Within r2SCAN, a (010) slab of ScNiGa₂ in Cmcm, No. 63 (remark: on (010), nearest to Ga and Sc) is found to have an energy of CH4's fragments side by side in r2SCAN of 0.47 eV.